Simulation summary

Task: estimate the HSE06+D3 result for Li$_2$Ge$_2$Te$_3$ in R$\bar{3}$m, No. 166.
Answer: calculated band gap 1.32 eV

Task: estimate the r²SCAN result for YWN$_3$ in Pnma, No. 62.
Answer: net magnetic moment 0.00 μB/atom

Task: estimate the r²SCAN+rVV10 result for Lu$_4$C$_3$ in I$\bar{4}$3d, No. 220.
Answer: bulk modulus 105 GPa

Task: estimate the r²SCAN result for YRuSi$_3$ in I4mm, No. 107 (spin-orbit: if heavy).
Answer: logarithmic mean energy of the phonons that couple in r2SCAN, with any correction for spin-orbit coupling 20.4 meV, London penetration depth without defects in r2SCAN, with any correction for spin-orbit coupling 56 nm, coherence length without defects in r2SCAN, with any correction for spin-orbit coupling 150 nm, spread of the superconducting gap over the Fermi surface in r2SCAN, with any correction for spin-orbit coupling 52 % and product of λ and the phonons' mean square energy in r2SCAN, with any correction for spin-orbit coupling 372 meV²